S3SeZn4 in I-42m, no. 121, shells: S 3p Se 4p / PBEsol-1/2 on S 3p and Se 4p / excess of the least direct gap over the band gap in PBEsol-1/2 on S 3p and Se 4p 0.00 eV